Calculations on 1T-VSe2 (P-3m1) (-1% uniaxial strain along [0001]) with r²SCAN+rVV10 yield a magnetic moment of 0.4 μB/atom.
Calculations on GdFe₂Si₂ (#139) with PBEsol yield a magnetic moment of 0.0 μB/atom.
With WC, we obtain for AuCrS₂ (#166) (+1% (101̄0) biaxial strain) a magnetic moment of 0.0 μB/atom.
With HLE17, we obtain for CuMoO₄-III (#2) (-4.5% (010) biaxial strain) (remark: not the ground state) a magnetic moment of 0.2 μB/atom.